{"compound": "4H-SiC", "system": "F interstitial", "method": "DFT (r2SCAN)", "distance from the F atom to its nearest neighbour, C (charge +1) [Å]": 1.47}